Simulation summary

scalar-relativistic CCSD(T) gives an isolated pair of neutral B and Bi atoms (lowest electronic state found, classical scattering by the repulsive part of the potential, by centre-of-mass energy) (remark: not checked against measurements) an elastic momentum-transfer cross section Q<sub>m</sub> at 100 eV of 2.94 Å², an elastic momentum-transfer cross section Q<sub>m</sub> at 300 eV of 1.69 Å² and an elastic momentum-transfer cross section Q<sub>m</sub> at 1000 eV of 0.815 Å².
scalar-relativistic r2SCAN gives an isolated neutral Cl–Ca atom pair (CM-frame energies, classical scattering off the repulsive wall of the lowest electronic state found) (remark: not checked against measurements) an elastic momentum-transfer cross section Q<sub>m</sub> at 100 eV of 3.50 Å², an elastic momentum-transfer cross section Q<sub>m</sub> at 300 eV of 2.00 Å², an elastic momentum-transfer cross section Q<sub>m</sub> at 1000 eV of 0.900 Å² and an elastic momentum-transfer cross section Q<sub>m</sub> at 3000 eV of 0.391 Å².
scalar-relativistic PBE0 predicts that an isolated neutral Mg–Lu atom pair (CM-frame energies, classical scattering off the repulsive wall of the lowest electronic state found) (remark: not checked against measurements) has an elastic momentum-transfer cross section Q<sub>m</sub> at 100 eV of 3.83 Å², an elastic momentum-transfer cross section Q<sub>m</sub> at 300 eV of 2.19 Å², an elastic momentum-transfer cross section Q<sub>m</sub> at 1000 eV of 1.12 Å² and an elastic momentum-transfer cross section Q<sub>m</sub> at 3000 eV of 0.561 Å².
scalar-relativistic r2SCAN predicts that an isolated pair of neutral Ca and Fe atoms (lowest electronic state found, classical scattering by the repulsive part of the potential, by centre-of-mass energy) (remark: not checked against measurements) has an elastic momentum-transfer cross section Q<sub>m</sub> at 100 eV of 2.93 Å², an elastic momentum-transfer cross section Q<sub>m</sub> at 300 eV of 1.79 Å², an elastic momentum-transfer cross section Q<sub>m</sub> at 1000 eV of 0.977 Å² and an elastic momentum-transfer cross section Q<sub>m</sub> at 3000 eV of 0.473 Å².
scalar-relativistic ωB97M-V predicts that an isolated neutral Se–Xe atom pair (CM-frame energies, classical scattering off the repulsive wall of the lowest electronic state found) (remark: not checked against measurements) has an elastic momentum-transfer cross section Q<sub>m</sub> at 100 eV of 5.36 Å², an elastic momentum-transfer cross section Q<sub>m</sub> at 300 eV of 3.29 Å², an elastic momentum-transfer cross section Q<sub>m</sub> at 1000 eV of 1.79 Å² and an elastic momentum-transfer cross section Q<sub>m</sub> at 3000 eV of 0.932 Å².
scalar-relativistic LDA predicts that an isolated pair of neutral Fe and Tc atoms (lowest electronic state found, classical scattering by the repulsive part of the potential, by centre-of-mass energy) (remark: not checked against measurements) has an elastic momentum-transfer cross section Q<sub>m</sub> at 100 eV of 3.51 Å², an elastic momentum-transfer cross section Q<sub>m</sub> at 300 eV of 2.32 Å², an elastic momentum-transfer cross section Q<sub>m</sub> at 1000 eV of 1.35 Å² and an elastic momentum-transfer cross section Q<sub>m</sub> at 3000 eV of 0.720 Å².
scalar-relativistic ωB97M-V predicts that an isolated neutral Na–Fe atom pair (CM-frame energies, classical scattering off the repulsive wall of the lowest electronic state found) (remark: not checked against measurements) has an elastic momentum-transfer cross section Q<sub>m</sub> at 100 eV of 2.75 Å², an elastic momentum-transfer cross section Q<sub>m</sub> at 300 eV of 1.52 Å², an elastic momentum-transfer cross section Q<sub>m</sub> at 1000 eV of 0.705 Å² and an elastic momentum-transfer cross section Q<sub>m</sub> at 3000 eV of 0.325 Å².
scalar-relativistic MP2 gives an isolated pair of neutral Cl and Xe atoms (lowest electronic state found, classical scattering by the repulsive part of the potential, by centre-of-mass energy) (remark: not checked against measurements) an elastic momentum-transfer cross section Q<sub>m</sub> at 100 eV of 4.90 Å², an elastic momentum-transfer cross section Q<sub>m</sub> at 300 eV of 2.89 Å² and an elastic momentum-transfer cross section Q<sub>m</sub> at 1000 eV of 1.42 Å².
scalar-relativistic PBE0 gives an isolated pair of neutral O and Sb atoms (lowest electronic state found, classical scattering by the repulsive part of the potential, by centre-of-mass energy) (remark: not checked against measurements) an elastic momentum-transfer cross section Q<sub>m</sub> at 100 eV of 3.13 Å², an elastic momentum-transfer cross section Q<sub>m</sub> at 300 eV of 1.84 Å², an elastic momentum-transfer cross section Q<sub>m</sub> at 1000 eV of 0.902 Å² and an elastic momentum-transfer cross section Q<sub>m</sub> at 3000 eV of 0.410 Å².
scalar-relativistic PBE0 predicts that an isolated pair of neutral Co and Ni atoms (lowest electronic state found, classical scattering by the repulsive part of the potential, by centre-of-mass energy) (remark: not checked against measurements) has an elastic momentum-transfer cross section Q<sub>m</sub> at 100 eV of 3.15 Å², an elastic momentum-transfer cross section Q<sub>m</sub> at 300 eV of 1.97 Å², an elastic momentum-transfer cross section Q<sub>m</sub> at 1000 eV of 1.06 Å² and an elastic momentum-transfer cross section Q<sub>m</sub> at 3000 eV of 0.565 Å².
scalar-relativistic PBE0 predicts that an isolated neutral H–Pb atom pair (CM-frame energies, classical scattering off the repulsive wall of the lowest electronic state found) (remark: not checked against measurements) has an elastic momentum-transfer cross section Q<sub>m</sub> at 100 eV of 1.30 Å², an elastic momentum-transfer cross section Q<sub>m</sub> at 300 eV of 0.634 Å², an elastic momentum-transfer cross section Q<sub>m</sub> at 1000 eV of 0.246 Å² and an elastic momentum-transfer cross section Q<sub>m</sub> at 3000 eV of 0.0897 Å².
scalar-relativistic MP2 predicts that an isolated neutral Li–Pd atom pair (CM-frame energies, classical scattering off the repulsive wall of the lowest electronic state found) (remark: not checked against measurements) has an elastic momentum-transfer cross section Q<sub>m</sub> at 100 eV of 1.91 Å², an elastic momentum-transfer cross section Q<sub>m</sub> at 300 eV of 1.02 Å², an elastic momentum-transfer cross section Q<sub>m</sub> at 1000 eV of 0.449 Å² and an elastic momentum-transfer cross section Q<sub>m</sub> at 3000 eV of 0.179 Å².